First-principles data

formula	symmetry	case	measured	functional	remark	result
rhombohedral Cd6S5Te	R3	+0.5% uniaxial strain along [1-100]	-	HSE06	-	calculated smallest direct gap 1.885 eV; hole mass (harmonic mean over directions) 0.406 m_e; energy relative to the unstrained cell 0.068 meV/atom; uniaxial stress, positive in tension 0.246 GPa
hexagonal tungstic oxide	P6/mmm	+2% biaxial strain in the (11-20) plane, other dimensions held	unstrained WO3 (P21/c): smallest direct gap = 3.5 eV (direct optical gap, photoelectrochemical)	HSE06	-	calculated smallest direct gap 2.372 eV; energy relative to the unstrained cell 19.27 meV/atom; mean in-plane stress, positive in tension 10.37 GPa
hexagonal cesium bromodichloride (CsBrCl2)	P63/mmc	+1% biaxial strain in the (0001) plane	-	HSE06	-	calculated smallest direct gap 4.008 eV
trigonal ordered In0.625Ga0.375Se0.875S0.125	P3m1	+1.6% biaxial strain in the (0001) plane	-	GW (G₀W₀@PBEsol)	doubtful: a single step from semilocal orbitals may not be sound here	calculated smallest direct gap 0.900 eV